First-principles data

Q: What does ωB97X-D3(BJ) give for gaseous Ni(PMe3) (name: (trimethylphosphine)nickel) (remark: a ground state's spin is unsure)?
A: The d(Ni–P) is 2.027 Å.

Task: estimate the ωB97X-D3(BJ) result for gaseous Ni(PH3)⁺ (doublet, cation of: (phosphine)nickel).
Answer: d(Ni–P) 2.249 Å

Q: What does ωB97X-D3(BJ) give for gaseous Ni(PF3)2 (name: bis(trifluorophosphine)nickel)?
A: The Ni(center)–P(ligand) distance is 2.052 Å and the angle P-Ni-P is 128 °.